Simulation summary

MgMn2Te3 (space group P-3m1), Bi substituting for Mn (next to 1 Mg, 1 Mn and 6 Te), 1 in 12 by PBE (remark: doubtful: the moment doesn't fit the electron count, so bands are partly filled on this k-mesh) -> net spin moment of the cell 4.255 μB, largest spin moment on one atom 4.259 μB
Al4 As5 B1 (space group #8), neutral As vacancy (site 3 of 5), 30-atom simulation cell by r²SCAN -> net spin moment of the cell 1 μB, largest spin moment on one atom 0.050 μB
W4Se5Te3 (space group Pm), neutral W-on-Se antisite (site 2 of 5), 24-atom cell by PBE+rVV10L (remark: doubtful) -> net spin moment of the cell 0.354 μB, largest spin moment on one atom 0.141 μB
tellurium monoiodide (TeI), Se incorporated on the I sublattice (2-fold site) in a sheet, 1 of 16 replaced by HSE03 (remark: doubtful) -> net spin moment of the cell 1 μB
cobalt metavanadate (CoV2O6) (space group #12), neutral Co-on-vanadium antisite, 27-atom simulation cell by LDA+U -> net spin moment of the cell 13 μB, largest spin moment on one atom 2.812 μB
Al2SeS (space group P-6m2), neutral S-on-Al antisite (next to 1 Al and 3 Se), 72-atom cell by HSE06 (remark: doubtful) -> net spin moment of the cell 1 μB, largest spin moment on one atom 0.357 μB
C1 Ca1 O2 Sc2 (space group #139), neutral Ca vacancy, 30-atom simulation cell by PBE (remark: doubtful) -> net spin moment of the cell 0.222 μB, largest spin moment on one atom 0.034 μB
Pb3BrI5 (space group P3m1), Se substituting for I (site 1 of 5), 1 in 20 by optB88-vdW -> net spin moment of the cell 1 μB, largest spin moment on one atom 0.246 μB